r²SCAN run on ZrTi (space group Pmma) finished: colour parameter L* = 83, CIELAB a* = -3, b* (CIELAB color) = 2, C* value in CIELAB color space = 3
r²SCAN run on RhAuZn2 (space group P4/mmm) finished: colour parameter L* = 75, CIELAB a* = 3, b* (CIELAB color) = -1, C* value in CIELAB color space = 3
r²SCAN+rVV10 run on Ba1 La1 Pd2 Sb2 (space group P-3m1, no. 164) finished: colour parameter L* = 68, CIELAB a* = 9, b* (CIELAB color) = 11, C* value in CIELAB color space = 14
r²SCAN run on Pd1 Si3 Y2 (space group Fmmm, no. 69) finished: colour parameter L* = 74, CIELAB a* = 1, b* (CIELAB color) = 4, C* value in CIELAB color space = 4
r²SCAN run on Ga3 Mg1 Rh4 Y2 (space group P-4m2, no. 115) finished: colour parameter L* = 79, CIELAB a* = 1, b* (CIELAB color) = -2, C* value in CIELAB color space = 2
r²SCAN run on Al3 Rh1 Sc2 Si2 Y1 (space group Amm2, no. 38) finished: colour parameter L* = 75, CIELAB a* = 2, b* (CIELAB color) = -2, C* value in CIELAB color space = 3
r²SCAN run on Ta3VRu2 (space group P4/mmm) finished: colour parameter L* = 79, CIELAB a* = 1, b* (CIELAB color) = 2, C* value in CIELAB color space = 2
r²SCAN run on Cu1 Pd1 Y1 (space group P-6m2, no. 187) finished: colour parameter L* = 76, CIELAB a* = -4, b* (CIELAB color) = -2, C* value in CIELAB color space = 5
r²SCAN run on Y2AgAu3 (space group P-3m1) finished: colour parameter L* = 79, CIELAB a* = -2, b* (CIELAB color) = 12, C* value in CIELAB color space = 12
r²SCAN run on pentacopper silicide (space group Cm, no. 8) finished: colour parameter L* = 84, CIELAB a* = 4, b* (CIELAB color) = 5, C* value in CIELAB color space = 6
r²SCAN run on SrRh4Sn2 (space group P42/mnm) finished: colour parameter L* = 81, CIELAB a* = 0.00, b* (CIELAB color) = -1, C* value in CIELAB color space = 1
r²SCAN run on Ag2 Ca1 Ga6 (space group Immm, no. 71) finished: colour parameter L* = 83, CIELAB a* = -1, b* (CIELAB color) = 1, C* value in CIELAB color space = 1
r²SCAN run on O1 Si10 Sr10 (space group Immm, no. 71) finished: colour parameter L* = 66, CIELAB a* = 5, b* (CIELAB color) = 0.00, C* value in CIELAB color space = 5
r²SCAN run on Ti2NbFe3 (space group P4/mmm) finished: colour parameter L* = 76, CIELAB a* = 1, b* (CIELAB color) = 1, C* value in CIELAB color space = 2
r²SCAN run on KCu4Se3 (space group P4/mmm) finished: colour parameter L* = 53, CIELAB a* = -2, b* (CIELAB color) = -2, C* value in CIELAB color space = 3
r²SCAN run on Co2Pt3Cu (space group P4/mmm) finished: colour parameter L* = 85, CIELAB a* = 0.00, b* (CIELAB color) = 2, C* value in CIELAB color space = 2
r²SCAN run on Ge1 Ni1 Zn1 (space group I4/mmm, no. 139) finished: colour parameter L* = 80, CIELAB a* = 6, b* (CIELAB color) = 10, C* value in CIELAB color space = 12
r²SCAN run on La2 O1 Sc1 Sn1 (space group P4/mmm, no. 123) finished: colour parameter L* = 74, CIELAB a* = -2, b* (CIELAB color) = 3, C* value in CIELAB color space = 3
r²SCAN run on ordered Hf0.375Zr0.625N (space group R-3m, no. 166) finished: colour parameter L* = 97, CIELAB a* = -2, b* (CIELAB color) = 7, C* value in CIELAB color space = 8
r²SCAN run on B1 Ir4 Sc1 (space group P6/mmm, no. 191) finished: colour parameter L* = 83, CIELAB a* = 0.00, b* (CIELAB color) = 6, C* value in CIELAB color space = 6
r²SCAN run on Ge1 Sc2 Te1 (space group R3m, no. 160) finished: colour parameter L* = 71, CIELAB a* = -1, b* (CIELAB color) = -3, C* value in CIELAB color space = 3
r²SCAN run on HoPtGa (space group Pnma) finished: colour parameter L* = 74, CIELAB a* = 2, b* (CIELAB color) = 8, C* value in CIELAB color space = 8
r²SCAN run on MnIrAl2 (space group I4/mmm) finished: colour parameter L* = 78, CIELAB a* = -5, b* (CIELAB color) = 6, C* value in CIELAB color space = 8
r²SCAN+rVV10 run on As2 Sb1 Te1 Y4 (space group P2/m, no. 10) finished: colour parameter L* = 64, CIELAB a* = 0.00, b* (CIELAB color) = -3, C* value in CIELAB color space = 3